According to r2SCAN, B on C's site in 4H-SiC (P63mc) (4H polytype, charge +1, C3v symmetry) (remark: may depend on the cell's size and k-points) has an average distance between the defect B atom and 4 neighboring Si atoms of 1.970 Å and a net spin magnetic moment of 2 μB.